DFT results

Cd3Ga2O6 in R3m by PBE → volume 13.9 Å³ per atom
KBiSn2O6 in C2/m by PBE → mean distance from the Sn site to its 5 nearest neighbours 2.064 Å
Hf3CN2 in P-3m1, -2% uniaxial deformation along [0001] by LDA → volume 11.3 Å³ per atom
ordered Hf0.5Zr0.25Ti0.25N in Cm by PBEsol → shortest distance from Hf to its first shell of neighbours 2.194 Å, longest distance from Hf to its first shell of neighbours 2.268 Å
CaSrZr2O6 in P4/mmm, at 20 GPa by rigid-ion Morse (force field) → volume 13.0 Å³ per atom
Sn3As4 in P-43m by HSE06 → calculated band gap 1.02 eV
BeHgZn2Te4 in C2, +1.6% biaxial strain in the (001) plane by HSE06@PBE → calculated smallest direct gap 1.634 eV
SbB5N6 in P3m1 by GFN1-xTB (tight binding) → volume 7.4 Å³ per atom
ordered Mo0.5W0.5N in P-6m2 by PBEsol → volume 10.0 Å³ per atom
Ag2Cu3 in R-3m by r²SCAN → lattice constant a 2.744 Å, lattice constant c 32.25 Å, density 9.628 g/cm³, mean distance to the nearest neighbour 2.581 Å, shortest distance from Ag to its first shell of neighbours 2.716 Å, longest distance from Ag to its first shell of neighbours 2.953 Å
RuNiGe2 in P21/m, +2.4% equibiaxial strain in (001) by PET-MAD-S 1.6 (machine-learned potential) → energy relative to the unstrained cell 12.63 meV/atom, mean in-plane stress, positive in tension 5.666 GPa
ordered Ta0.25Nb0.75S2 in P2/m, +1.5% equibiaxial strain in (001) by PBEsol → longest distance from Nb to its first shell of neighbours 2.527 Å, strain normal to the (001) plane -1.487 %
PdMnSb in I-4m2 by PBEsol (remark: not the ground state) → density of states within about 0.4 eV of the Fermi level 0.464 states/eV per atom, largest spin moment on one atom 3.974 μB [experiment: PdMnSb (half-Heusler, F-43m): ordered moment 3.95 μB (for Mn, spin moment only, XMCD sum rules)]
LuCoMnSi2 in I-4m2 by SevenNet-0 (machine-learned potential) → bulk modulus 146 GPa
CsPbF3 in I4/mcm by PBE → calculated smallest direct gap 3.137 eV
TiPtS2Se2 in P2/m by PBE+D3(BJ) → bulk modulus 42 GPa
HfV3Si4 in Pm, lattice fixed to that of HfTi3Si4 by PBE → density of states within about 0.2 eV of the Fermi level 0.858 states/eV per atom
SnC7 in P-43m by PBE → hole mass (harmonic mean over directions) 0.370 m_e, shear modulus (Hill average) 195.2 GPa, Young's modulus (Hill average) 470.1 GPa, elastic constant C11 502.5 GPa, elastic constant C12 145.8 GPa
CsSnI2Br perovskite in P4/mmm by r²SCAN → density 4.258 g/cm³, mean distance to the nearest neighbour 3.272 Å, lattice constant a 6.263 Å, lattice constant c 5.820 Å, mean distance from the Sn site to its 6 nearest neighbours 3.058 Å
Mg5Zn2O7 in I4/mmm by SevenNet-l3i5 (machine-learned potential) → shear modulus (Hill average) 88.40 GPa, Young's modulus (Hill average) 221.9 GPa, elastic constant C11 279.8 GPa, elastic constant C12 70.68 GPa, elastic constant C13 102.8 GPa, elastic constant C33 248.0 GPa
AlBP2 in R3m by PBEsol → elastic Debye temperature 687.5 K
ordered In0.5Ga0.5P0.5As0.5 in R3m, +1.5% biaxial strain in (0001), no Poisson relaxation by GFN1-xTB (tight binding) → lowest optical phonon at the zone centre (negative if imaginary) 40.81 cm⁻¹
HfSn3Se8 in Cmmm by PBE (remark: doubtful: the average over energy may be far from the value at the Fermi level itself, and can even change the other way) → density of states within about 0.4 eV of the Fermi level 0.354 states/eV per atom
PbSnBi2 in R3m by r2SCAN+D3(BJ) → density of states within about 0.2 eV of the Fermi level 0.259 states/eV per atom, mean Fermi velocity 3.513 10⁵ m/s